compound	space group	case	method	remark	result
W3GeSi5	Fmm2	Bi substituting for Si (next to 1 Ge, 4 Si and 5 W), 1 in 15	HSE12s	-	density of states within about 0.4 eV of the Fermi level 0.134 states/eV per atom
Cd3Hg2S2Te3(010) surface	Cm	6.6 Å film	MS1	doubtful: it includes the strain energy of another functional's geometry	surface energy 0.21 J/m²
IrO4Rb4(010) surface	C2/m	6.5 Å film	DFT-r2SCAN	-	surface energy 0.47 J/m²
SnGe11	Cm	Sb substituting for Sn, 1 in 4	optB88-vdW	-	density of states within about 0.4 eV of the Fermi level 0.137 states/eV per atom
Ge2WZr2	P4/mbm	Hf-on-Zr substitution, 1 in 12	DFT-PBEsol	-	substitution energy 0.20 eV
NiSn	-	(11-20) thin film, about 14 Å thick, with Al for the outermost Sn	DFT-PBEsol	-	work function 4.33 eV
Cd2SnO4	Pbam	(010) surface, 9.9 Å film	MACE-MPA-0+D3(BJ) (machine-learned potential)	-	surface energy 1.18 J/m²
C2NbV2	R-3m	-	WC	-	density of states within about 0.4 eV of the Fermi level 0.546 states/eV per atom
6H-BaO3Ru	-	Y-on-Ba substitution (site 1 of 2), 1 in 6	DFT-r2SCAN	doubtful: the result may have an error that comes from the set-up or the analysis	mean distance from the doped site to its 12 nearest neighbours 2.758 Å
L12 Co3Ta	-	As-on-Co substitution, 1 in 24	SOGGA11	-	density of states within about 0.4 eV of the Fermi level 1.029 states/eV per atom
PbSi2C3	P3m1	P substituting for Si (site 1 of 4), 1 in 12	DFT-r2SCAN	-	lattice constant a 3.276 Å; lattice constant c 16.44 Å; mean distance from the doped site to its 4 nearest neighbours 1.881 Å; change in volume per atom -0.439 %
Ir7Ta	Fm-3m	neutral Ta vacancy, 32-atom cell	DFT-PBEsol	-	density of states within about 0.4 eV of the Fermi level 0.806 states/eV per atom
CuIn4Mg	I4/mcm	Cd-on-Mg substitution, 1 in 4	DFT-PBEsol	-	substitution energy 0.27 eV
Ag2Br6Tc	-	Mg-on-Ag substitution in a sheet, 1 in 8	DFT-r2SCAN	-	work function 5.94 eV
Mg2Zn2SeTe3	Pm	As substituting for Se, 1 in 4	r²SCAN+D3(BJ)	-	substitution energy 2.12 eV
MgNi3(0001) surface	P63/mmc	8.2 Å film	DFT (LDA)	-	magnetic moment 0.31 μB per atom